Simulation summary

Crystal & Space group & System & Functional & Remark & Oxygen-17 quadrupole coupling constant (QCC) [MHz] & Voronoi spin population of the atom [electrons] \\
\hline
monoclinic HfO$_2$ & - & Cu$_\text{i}$-In$_\text{Hf}$ pair, charge -1, spin 1/2, about C1 symmetry, nucleus: O with 1 Cu at 1.97 Å, 2 Hf at 2.07 to 2.12 Å and 1 In at 2.20 Å, 1.97 Å from the atom with the most spin & r2SCAN on HSE06 geometries & this charge is never the stable one & -2.39 & 0.080 \\
alpha-Al2O3 & R-3c & Hf on Al's site next to La on Al's site, charge +2, spin 1/2, about C1 symmetry, nucleus: O with 4 Al at 1.85 to 1.97 Å, 2.58 Å from the atom with the most spin & r2SCAN on HSE06 geometries & - & 1.93 & 0.034 \\